{"compound": "Ca2Rh2ZnSn3", "space_group": "Cm", "method": "DFT (r2SCAN)", "C_abs/V of a small sphere in water (400–700 nm) [μm²/μm³]": 21, "C_abs/V of a small sphere in water (700–1350 nm) [μm²/μm³]": 7.1}
{"compound": "CaAl4", "space_group": "I4/mmm", "method": "DFT (r2SCAN)", "C_abs/V of a small sphere in water (400–700 nm) [μm²/μm³]": 7.6, "C_abs/V of a small sphere in water (700–1350 nm) [μm²/μm³]": 4.5}
{"compound": "Ca8Ir2Ga", "space_group": "C2/m", "method": "DFT (r2SCAN)", "C_abs/V of a small sphere in water (400–700 nm) [μm²/μm³]": 29, "C_abs/V of a small sphere in water (700–1350 nm) [μm²/μm³]": 7.4}
{"compound": "ordered Sr0.5Ca0.5", "space_group": "P4/nmm", "method": "DFT (r2SCAN)", "C_abs/V of a small sphere in water (400–700 nm) [μm²/μm³]": 80, "C_abs/V of a small sphere in water (700–1350 nm) [μm²/μm³]": 6.8}
{"compound": "Sc2TaRh9", "space_group": "P4/mmm", "method": "DFT (r2SCAN)", "C_abs/V of a small sphere in water (400–700 nm) [μm²/μm³]": 12, "C_abs/V of a small sphere in water (700–1350 nm) [μm²/μm³]": 2.7}
{"compound": "NdOs2", "space_group": "P63/mmc", "method": "DFT (r2SCAN)", "C_abs/V of a small sphere in water (400–700 nm) [μm²/μm³]": 11, "C_abs/V of a small sphere in water (700–1350 nm) [μm²/μm³]": 3.3}
{"compound": "CuAu5Ga4", "space_group": "C2/m", "method": "DFT (r2SCAN)", "C_abs/V of a small sphere in water (400–700 nm) [μm²/μm³]": 14, "C_abs/V of a small sphere in water (700–1350 nm) [μm²/μm³]": 2.6}
{"compound": "TaRu2Zn", "space_group": "P4/mmm", "method": "DFT (r2SCAN)", "C_abs/V of a small sphere in water (400–700 nm) [μm²/μm³]": 5.9, "C_abs/V of a small sphere in water (700–1350 nm) [μm²/μm³]": 6.3}
{"compound": "Sr3Ni2Al7", "space_group": "R-3m", "method": "DFT (r2SCAN)", "C_abs/V of a small sphere in water (400–700 nm) [μm²/μm³]": 19, "C_abs/V of a small sphere in water (700–1350 nm) [μm²/μm³]": 6.5}
{"compound": "Fe3Rh4Ga", "space_group": "P4/mmm", "method": "DFT (r2SCAN)", "C_abs/V of a small sphere in water (400–700 nm) [μm²/μm³]": 9.7, "C_abs/V of a small sphere in water (700–1350 nm) [μm²/μm³]": 4.0}
{"compound": "Sr3In4Ge2", "space_group": "C2/m", "method": "DFT (r2SCAN)", "C_abs/V of a small sphere in water (400–700 nm) [μm²/μm³]": 11, "C_abs/V of a small sphere in water (700–1350 nm) [μm²/μm³]": 2.5}
{"compound": "Sc4Pd3Pt", "space_group": "R-3m", "method": "DFT (r2SCAN)", "C_abs/V of a small sphere in water (400–700 nm) [μm²/μm³]": 32, "C_abs/V of a small sphere in water (700–1350 nm) [μm²/μm³]": 6.1}
{"compound": "HfRh2Sn2", "space_group": "Pmmn", "method": "DFT (r2SCAN)", "C_abs/V of a small sphere in water (400–700 nm) [μm²/μm³]": 13, "C_abs/V of a small sphere in water (700–1350 nm) [μm²/μm³]": 6.1}
{"compound": "YRuB4", "space_group": "Pbam", "method": "DFT (r2SCAN)", "C_abs/V of a small sphere in water (400–700 nm) [μm²/μm³]": 11, "C_abs/V of a small sphere in water (700–1350 nm) [μm²/μm³]": 5.7}
{"compound": "Mg8CuAu2", "space_group": "Immm", "method": "DFT (r2SCAN)", "C_abs/V of a small sphere in water (400–700 nm) [μm²/μm³]": 11, "C_abs/V of a small sphere in water (700–1350 nm) [μm²/μm³]": 4.0}
{"compound": "VCr2Ru", "space_group": "F-43m", "method": "DFT (r2SCAN)", "C_abs/V of a small sphere in water (400–700 nm) [μm²/μm³]": 8.2, "C_abs/V of a small sphere in water (700–1350 nm) [μm²/μm³]": 3.0}
{"compound": "Sc2Mg2CuAgAu2", "space_group": "P-4m2", "method": "DFT (r2SCAN)", "C_abs/V of a small sphere in water (400–700 nm) [μm²/μm³]": 31, "C_abs/V of a small sphere in water (700–1350 nm) [μm²/μm³]": 4.1}
{"compound": "YIrGa4", "space_group": "Pmma", "method": "DFT (r2SCAN)", "C_abs/V of a small sphere in water (400–700 nm) [μm²/μm³]": 10, "C_abs/V of a small sphere in water (700–1350 nm) [μm²/μm³]": 2.8}
{"compound": "Ba2RuAgN", "space_group": "P4/mmm", "method": "r2SCAN+rVV10", "C_abs/V of a small sphere in water (400–700 nm) [μm²/μm³]": 28, "C_abs/V of a small sphere in water (700–1350 nm) [μm²/μm³]": 6.4}
{"compound": "Zr3Rh2PdZnIn2", "space_group": "Amm2", "method": "DFT (r2SCAN)", "C_abs/V of a small sphere in water (400–700 nm) [μm²/μm³]": 13, "C_abs/V of a small sphere in water (700–1350 nm) [μm²/μm³]": 5.0}
{"compound": "La2Rh5GaB2", "space_group": "P4/mbm", "method": "DFT (r2SCAN)", "C_abs/V of a small sphere in water (400–700 nm) [μm²/μm³]": 12, "C_abs/V of a small sphere in water (700–1350 nm) [μm²/μm³]": 7.7}
{"compound": "LaPt2InSi", "space_group": "P4/nmm", "method": "DFT (r2SCAN)", "C_abs/V of a small sphere in water (400–700 nm) [μm²/μm³]": 22, "C_abs/V of a small sphere in water (700–1350 nm) [μm²/μm³]": 8.2}
{"compound": "LaRu2P2", "space_group": "I4/mmm", "method": "DFT (r2SCAN)", "C_abs/V of a small sphere in water (400–700 nm) [μm²/μm³]": 15, "C_abs/V of a small sphere in water (700–1350 nm) [μm²/μm³]": 7.7}
{"compound": "Nb4AuC3", "space_group": "P63/mmc", "method": "DFT (r2SCAN)", "C_abs/V of a small sphere in water (400–700 nm) [μm²/μm³]": 14, "C_abs/V of a small sphere in water (700–1350 nm) [μm²/μm³]": 3.6}
{"compound": "Y2SbTe", "space_group": "R3m", "method": "r2SCAN+rVV10", "C_abs/V of a small sphere in water (400–700 nm) [μm²/μm³]": 10, "C_abs/V of a small sphere in water (700–1350 nm) [μm²/μm³]": 8.3}
{"compound": "Y2Rh5CuB2", "space_group": "P4/mbm", "method": "DFT (r2SCAN)", "C_abs/V of a small sphere in water (400–700 nm) [μm²/μm³]": 16, "C_abs/V of a small sphere in water (700–1350 nm) [μm²/μm³]": 4.5}
{"compound": "SrMg2Sn", "space_group": "P4/nmm", "method": "DFT (r2SCAN)", "C_abs/V of a small sphere in water (400–700 nm) [μm²/μm³]": 13, "C_abs/V of a small sphere in water (700–1350 nm) [μm²/μm³]": 7.0}
{"compound": "Pd8Ag2Al", "space_group": "C2/m", "method": "DFT (r2SCAN)", "C_abs/V of a small sphere in water (400–700 nm) [μm²/μm³]": 18, "C_abs/V of a small sphere in water (700–1350 nm) [μm²/μm³]": 4.1}
{"compound": "SrZrPt2Ga2", "space_group": "P-3m1", "method": "DFT (r2SCAN)", "C_abs/V of a small sphere in water (400–700 nm) [μm²/μm³]": 15, "C_abs/V of a small sphere in water (700–1350 nm) [μm²/μm³]": 6.8}
{"compound": "L12 HoAl3", "method": "DFT (r2SCAN)", "C_abs/V of a small sphere in water (400–700 nm) [μm²/μm³]": 8.8, "C_abs/V of a small sphere in water (700–1350 nm) [μm²/μm³]": 5.5}
{"compound": "Ca2Rh3Ir2B4", "space_group": "Fmmm", "method": "DFT (r2SCAN)", "C_abs/V of a small sphere in water (400–700 nm) [μm²/μm³]": 17, "C_abs/V of a small sphere in water (700–1350 nm) [μm²/μm³]": 5.1}
{"compound": "Y3AgCd3Ga2", "space_group": "P-62m", "method": "DFT (r2SCAN)", "C_abs/V of a small sphere in water (400–700 nm) [μm²/μm³]": 15, "C_abs/V of a small sphere in water (700–1350 nm) [μm²/μm³]": 6.5}